* ZrHf$_{2}$S$_{4}$Te$_{2}$ (P3m1): LDA density of states within about 0.2 eV of the Fermi level 0.269 states/eV per atom
* Al$_{3}$La (Pmmn): HSE06 density of states within about 0.2 eV of the Fermi level 0.308 states/eV per atom
* Hf$_{2}$YN$_{3}$ (P$\bar{3}$m1), +2% [0001] uniaxial strain: r2SCAN+D3(BJ)-ATM density of states within about 0.2 eV of the Fermi level 0.248 states/eV per atom, energy relative to the unstrained cell 5.787 meV/atom, uniaxial stress, positive in tension 7.445 GPa
* LiSnP (P63mc), on the lattice of LiZnP: r2SCAN density of states within about 0.2 eV of the Fermi level 0.277 states/eV per atom